Computed values

compound & symmetry & functional & remark & result \\
\hline
SrBa$_3$C$_6$ & P1, triclinic & r2SCAN+rVV10 & - & volume 20 Å³ per atom \\
Zr$_2$ThN$_4$ & Cmcm, orthorhombic & HSE & - & calculated band gap 0.5 eV \\
Bi$_2$Sr$_2$O$_7$ & Imma, orthorhombic & r2SCAN+rVV10 & - & energy above competing phases -58 meV/atom \\
InCoY$_2$ & P4/mmm, tetragonal & r²SCAN & the magnetic order is undecided & largest atomic moment 1.55 μB; magnetisation 0.10 T; size of the spin polarisation at Fermi level 10 %; lead of parallel spins over the best other order 0.0 meV per magnetic atom \\
2H-NbLiS$_2$ & - & r2SCAN+rVV10 & - & bulk modulus 90 GPa \\
Al$_3$BaLiN$_4$ & P$\bar{1}$, triclinic & r²SCAN & - & density 4.30 g/cm³; energy above competing phases 25 meV/atom; cohesive energy 5.02 eV/atom \\
Cs$_2$GeSe$_3$ & C2/m, monoclinic & HSE & - & formation energy -1.0 eV per atom \\
CsGe$_6$Nb$_{24}$Te$_{24}$ & P2/m, monoclinic & r2SCAN+rVV10 & - & magnetic moment 0.0 μB per atom \\
MgRb$_2$Br$_4$ & I4/mmm, tetragonal & r2SCAN+rVV10 & - & bulk modulus 21 GPa \\
(105) Al$_2$Cu$_2$Ca$_3$O$_5$S$_2$ surface & I4/mmm, tetragonal & r²SCAN & - & ionization energy 2.9 eV \\
CdGe$_{11}$Te$_{12}$ & P3m1, trigonal & r2SCAN+D4 & - & formation energy -0.1 eV per atom \\
WLiAsO$_6$ & P4$_2$nm, tetragonal & r²SCAN & - & formation energy -1.9 eV per atom \\